DFT results

[DFT-r2SCAN] monoclinic HfO2 in P21/c, W on Hf's site next to interstitial H, net spin 1 μB at charge 0 and 2 μB at charge -1 (remark: the host also self-traps holes; such energies were too low in their lab check): photon energy of vertical emission on hole capture at charge -1, if radiative = 2.69 eV